Computed values

[r²SCAN+rVV10] Hg2ReF6 (P-31m): minimum rhenium–fluorine bond distance d_min = 1.88 Å, Hg–Hg nearest-neighbor distance = 2.81 Å
[DFT-r2SCAN] ZnCrPuO6 (P-31c, trigonal): minimum chromium–oxygen bond distance d_min = 1.95 Å, minimum plutonium–oxygen bond distance d_min = 2.02 Å, minimum zinc–oxygen bond distance d_min = 2.13 Å